Computed values

CaMg5Ag2 in Immm, #71, (010) face, 4.3 Å film
functional: DFT-HSE06
remark: doubtful: it includes the strain energy of another functional's geometry
surface energy: 0.78 J/m²

Pt4Ni5 in C2/m, #12, (110) face, 13.3 Å film
functional: DFT-PBEsol
surface energy: 2.58 J/m²

Ta4Mo3 in R-3m, #166, (0001) face, 13.1 Å film
functional: DFT-PBEsol
surface energy: 3.10 J/m²

CaRuIrSi2 in I-4m2, #119, (100) face, 4.1 Å film
functional: DFT-HSE06
remark: doubtful: it includes the strain energy of another functional's geometry
surface energy: 2.09 J/m²

Hf2AlC MAX phase, (11-20) face, 6.5 Å film
functional: PET-OMAD-S (machine-learned potential)
surface energy: 2.25 J/m²

CuIrS2 in C2/m, (100) surface, 11.7 Å film
functional: BLYP
remark: doubtful: it includes the strain energy of another functional's geometry
surface energy: 0.71 J/m²

Cu2SiSe3 in Cmc21, (100) surface, 11.5 Å film
functional: HISS
remark: doubtful: it includes the strain energy of another functional's geometry
surface energy: 0.18 J/m²

ScZrP2 in R-3m, #166, (11-20) face, 9.2 Å film
functional: DFT-PBEsol
surface energy: 1.72 J/m²

IrAl2 in P-62m, #189, (10-10) face, 18.4 Å film
functional: PET-OMAD-S (machine-learned potential)
surface energy: 1.90 J/m²

Li2BaSrSb2 in P-3m1, #164, (11-20) face, 4.8 Å film
functional: PET-MAD-S 1.6+D3(BJ) (machine-learned potential)
surface energy: 0.73 J/m²

Sc2Ga3AlN6 in Cmmm, #65, (010) face, 6.4 Å film
functional: DFT-r2SCAN
surface energy: 0.94 J/m²

UAsS in P4/nmm, (100) surface, 7.6 Å film
functional: DFT-PBEsol
surface energy: 1.34 J/m²

CaGe3 in I4/mmm, #139, (100) face, 7.6 Å film
functional: DFT-HSE06
remark: doubtful: it includes the strain energy of another functional's geometry
surface energy: 0.44 J/m²

YAuAgIn in F-43m, (110) surface, 4.9 Å film
functional: TM
remark: doubtful: it includes the strain energy of another functional's geometry
surface energy: 1.29 J/m²

Lu2BiO2 in I4/mmm, #139, (101) face, 10.9 Å film
functional: r2SCAN+D3(BJ)-ATM
surface energy: 1.18 J/m²

Hf4C3 in R-3m, #166, (11-20) face, 6.5 Å film
functional: r2SCAN+SOC
remark: doubtful: it includes the strain energy of another functional's geometry
surface energy: 3.12 J/m²

BeHg5Te6 in Cm, (010) surface, 20.2 Å film
functional: DFT (LDA)
remark: doubtful: it includes the strain energy of another functional's geometry
surface energy: 0.30 J/m²

MnGa12 in Im-3, #204, (001) face, 3.7 Å film
functional: MACE-MPA-0 (machine-learned potential)
surface energy: 0.62 J/m²

MgCd4S5 in I-4m2, #119, (100) face, 4.1 Å film
functional: DFT-HSE06
surface energy: 0.36 J/m²

Ta3Nb2C5 in Immm, (010) surface, 6.7 Å film
functional: SevenNet-0 (machine-learned potential)
surface energy: 1.65 J/m²

Ni2Au3CuSn6 in P-31m, (11-20) surface, 10.7 Å film
functional: HSE12
remark: doubtful: it includes the strain energy of another functional's geometry
surface energy: 0.92 J/m²

Ca3Mg4 in I4/mmm, #139, (101) face, 11.1 Å film
functional: MEAM (force field)
surface energy: 0.65 J/m²

Cu2Sn3 in P63/mmc, #194, (0001) face, 6.3 Å film
functional: DFT-PBEsol
surface energy: 0.80 J/m²

TaNbCrRu in P4mm, #99, (110) face, 4.4 Å film
functional: DFT-HSE06
remark: doubtful: it includes the strain energy of another functional's geometry
surface energy: 2.55 J/m²